Simulation summary

We ran DFT (r2SCAN) on the tellurium recoil atom in antimony telluride (tetradymite structure, bonded to 6 Sb, 140-atom cell at 0 K, at r2SCAN+rVV10's lattice, kicked about 3° off [11-20], 45° from pointing at a bonded neighbour, on a line that passes 0.2 Å from the Te atom 4.3 Å ahead, one trajectory after a recoil of 22.6 eV) (remark: not checked against measurements) and found that its highest potential energy of any trajectory frame, referenced to the ideal crystal is 14.66 eV.
We ran HSE06 on r2SCAN geometries on the phosphorus recoil atom in gallium phosphide (space group F-43m) (bonded to 4 Ga, 144-atom cell at 0 K, kicked about 3° off [-1-1-1], 3° from pointing at a bonded neighbour, on a line that passes 0.1 Å from the Ga atom 2.4 Å ahead, one trajectory after a recoil of 14.3 eV) (remark: not checked against measurements; the pseudopotentials are a few % off in the closest collision) and found that its highest potential energy of any trajectory frame, referenced to the ideal crystal is 12.06 eV.
When a recoiling As atom in AlAs (space group F-43m) (bonded to 4 Al, 144-atom cell at 0 K, kicked about 3° off [111], 68° from pointing at a bonded neighbour, on a line that passes 2.1 Å from the Al atom 4.2 Å ahead, one trajectory after a recoil of 14.3 eV) is calculated with r2SCAN molecular dynamics, the E_pot(t = 60.31 fs) − E_pot(perfect crystal) is 9.74 eV, the E_pot(t = 91.44 fs) − E_pot(perfect crystal) is 10.61 eV, the E_pot(t = 135.26 fs) − E_pot(perfect crystal) is 11.59 eV, the E_pot(t = 203.44 fs) − E_pot(perfect crystal) is 10.78 eV, the E_pot(t = 300.83 fs) − E_pot(perfect crystal) is 11.10 eV and the E_pot(t = 451.79 fs) − E_pot(perfect crystal) is 9.68 eV.
When a recoiling Se atom in WSe2 (2H polytype, bonded to 3 W, 150-atom cell at 0 K, at r2SCAN+rVV10's lattice, kicked about 3° off the line of one of its bonds, away from that neighbour, 98° from pointing at a bonded neighbour, 133° from the c axis, on a line that passes 2.3 Å from the Se atom 3.0 Å ahead, one trajectory after a recoil of 10.9 eV) is calculated with DFT (r2SCAN) (remark: not checked against measurements), the highest potential energy of any trajectory frame, referenced to the ideal crystal is 9.54 eV.
We ran r2SCAN molecular dynamics on the antimony recoil atom in gallium antimonide (space group F-43m) (bonded to 4 Ga, 144-atom cell at 0 K, kicked along [0.17 -1 0.01], 48° from pointing at a bonded neighbour, on a line that passes 1.8 Å from the Ga atom 4.8 Å ahead, one trajectory after a recoil of 15.7 eV) and found that its E_pot(t = 7.46 fs) − E_pot(perfect crystal) is 0.63 eV, its E_pot(t = 12.1 fs) − E_pot(perfect crystal) is 1.53 eV, its E_pot(t = 16.91 fs) − E_pot(perfect crystal) is 2.63 eV, its E_pot(t = 24.56 fs) − E_pot(perfect crystal) is 4.07 eV, its E_pot(t = 35.72 fs) − E_pot(perfect crystal) is 4.91 eV and its E_pot(t = 50.94 fs) − E_pot(perfect crystal) is 5.90 eV.
We ran RPBE on r2SCAN geometries on the sulfur recoil atom in molybdenum disulfide (2H polytype, bonded to 3 Mo, 150-atom cell at 0 K, at r2SCAN+rVV10's lattice, kicked along [0.7 0.3 -1 0.48], 31° from pointing at a bonded neighbour, on a line that passes 0.8 Å from the S atom 4.4 Å ahead, one trajectory after a recoil of 51.4 eV) (remark: not checked against measurements) and found that its highest potential energy of any trajectory frame, referenced to the ideal crystal is 36.75 eV.
We ran RPBE on r2SCAN geometries on the boron recoil atom in boron nitride (space group F-43m) (bonded to 4 N, 184-atom cell at 0 K, kicked along [1 1 0.17], 28° from pointing at a bonded neighbour, on a line that passes 0.3 Å from the B atom 2.5 Å ahead, one trajectory after a recoil of 51.4 eV) (remark: not checked against measurements) and found that its highest potential energy of any trajectory frame, referenced to the ideal crystal is 39.87 eV.
When the nitrogen recoil atom in disilicon dinitride oxide (sinoite structure, axes c < b < a, bonded to 3 Si, 200-atom cell at 0 K, kicked about 3° off [010], 26° from pointing at a bonded neighbour, on a line that passes 0.6 Å from the N atom 2.8 Å ahead, one trajectory after a recoil of 27.1 eV) is calculated with RPBE on r2SCAN geometries (remark: not checked against measurements), the highest potential energy of any trajectory frame, referenced to the ideal crystal is 19.06 eV.